First-principles data

crystal, symmetry, system, method, result, measured
hafnium tungstate, "C2/c, #15", -, r²SCANh, magnetic moment 0.00 μB per atom, -
SrTeO3, Pbca, -, DFT (r2SCAN), density 4.84 g/cm³; energy above competing phases 64 meV/atom; cohesive energy 4.56 eV/atom, SrTeO3 (phase not stated): density = 4.82 g/cm³
Al1 La1 Li2 S4, "I-42m, #121", -, time-dependent r²SCAN, main peak of electron energy loss by TDDFT 18.6 eV, -
Al1 Ga1 Ge1 N4 Zn1, "I-4, #82", -, hybrid DFT (HSE06), computed band gap 3.42 eV, -
Mo3 W13, "Amm2, #38", -, "phonons alone in r²SCAN, at 300 K", mean free path of electrons at 300 K in r2SCAN 16.5 nm, -
As8 Fe3 Pd1, "P2/m, #10", -, r²SCAN+DMFT at 600 K with a fixed double counting, resistivity's change with a tenth of the assumed scattering rate 58 %, -
C16 F3 Li5, "P321, #150", -, DFT (r2SCAN), density 2.21 g/cm³; energy above competing phases 26 meV/atom; cohesive energy 6.30 eV/atom; states at Fermi level 0.12 per eV per atom, -
Bi1 F2 Sr2, "I4/mmm, #139", -, r²SCAN+rVV10, bulk modulus 49 GPa, -
Li5 O5 Ta1, "C2/m, #12", -, DD-r²SCANH with spin-orbit coupling, excess of the least direct gap over the band gap by DD-r2SCANH 0.07 eV, -
Ta5S8, P63/mmc, -, DFT (r2SCAN), root-mean-square Fermi velocity 1.86 10⁵ m/s; plasma frequency along a 1.37 eV; plasma frequency along b 1.37 eV; plasma frequency along c 1.19 eV, -
C2 Ti1 V1, "R-3m, #166", -, DFT (r2SCAN), formation energy -0.77 eV per atom, -
Pd2 Pt3 Se5, "P-43m, #215", -, DFT (r2SCAN), density 9.96 g/cm³; energy above competing phases 91 meV/atom; cohesive energy 4.09 eV/atom; states at Fermi level 0.60 per eV per atom, -
Ag1 Cu3, "P4/nmm, #129", -, DFT (r2SCAN), shear modulus 33 GPa; Young's modulus 91 GPa, -
B2 C1 In2 Ti4, "R-3m, #166", -, DFT (r2SCAN), density 6.07 g/cm³; energy above competing phases 3 meV/atom; cohesive energy 5.63 eV/atom; states at Fermi level 0.30 per eV per atom, -
Al4 Ge1, "R-3m, #166", -, DFT (r2SCAN), magnetic moment 0.00 μB per atom, -
Ba1 Ni2 P2, "I4/mmm, #139", spin-orbit: if heavy, anisotropic Eliashberg theory in r²SCAN, "superconducting temperature by anisotropic Eliashberg theory in r2SCAN, with any correction for spin-orbit coupling 3.7 K", -
Cu2 O3 Si1, "Cmcm, #63", -, hybrid DFT (HSE06), magnetic moment 0.00 μB per atom, -
C2 Ge1 V3, "P63/mmc, #194", -, DFT (r2SCAN), bulk modulus 201 GPa, -
Al1 Be1 Co1 O4, "P4122, #91", "temperature: 300, mass of: Be, mass: 24.3", "Boltzmann equation in the hybrid HSE06, with Be's mass set to 24.3", "share of the lattice thermal conductivity that is tunnelling between modes at 300 K by the Boltzmann equation in HSE06, with one element's mass changed 1.98 %; share of the heat-carrying phonons' scattering that is by four-phonon collisions at 300 K by the Boltzmann equation in HSE06, with one element's mass changed 1.7 %; free path beyond which half of the heat is carried at 300 K by the Boltzmann equation in HSE06, with one element's mass changed 87.9 nm; lattice thermal conductivity along a at 300 K by the Boltzmann equation in HSE06, with one element's mass changed 35.74 W/(m K); lattice thermal conductivity along b at 300 K by the Boltzmann equation in HSE06, with one element's mass changed 35.74 W/(m K); lattice thermal conductivity along c at 300 K by the Boltzmann equation in HSE06, with one element's mass changed 38.50 W/(m K)", -
As4 S8 Si1, "I-4, #82", -, DD-r²SCANH with spin-orbit coupling, excess of the least direct gap over the band gap by DD-r2SCANH 0.02 eV, -
Cu2 S4 Si1 Sn1, "P3121, #152", -, r²SCANh, "electronic permittivity 7.36; lowest optical vibration at Γ 38 cm⁻¹; highest vibration at Γ, with the longitudinal shift 548 cm⁻¹", -
Hg1 Si1 Sr4, "I4mm, #107", -, DFT (r2SCAN), density 4.32 g/cm³; energy above competing phases 128 meV/atom; cohesive energy 2.36 eV/atom; states at Fermi level 0.44 per eV per atom, -
Ca3 Hf1 N6 Sn2, "P-3m1, #164", -, r²SCAN+rVV10, computed band gap 1.68 eV, -
Bi2 Cs1 Li1 Mg3 Se1, "Aem2, #39", -, r²SCAN+rVV10, volume 30.6 Å³ per atom, -